First-principles data

| crystal | system | theory | remark | smallest bonded Ta–Ta distance [angstrom] | longest Ta-Ta bond distance [angstrom] | r(Ta_surf–Si_ads) [angstrom] |
|---|---|---|---|---|---|---|
| adsorbate-free Ta(110) | surface Ta atom (bonded to 10 Ta, and to Si of the adsorbate; 0.1 Å above the adsorbate-free surface's top heavy atom) beside the adsorbed product of the step SiH3* → SiH2* + H* (earlier: SiH4 dissociates at its bond to H), coverage 0.81 × 10¹⁴ cm⁻² | r²SCAN+rVV10 | the product may have lower forms | 2.81 | 3.33 | 2.76 |